First-principles data

| Formula | Symmetry | Method | Heat of formation [eV/atom] |
|---|---|---|---|
| orthorhombic V₆Fe₃B | Cmcm | r²SCAN | -0.23 |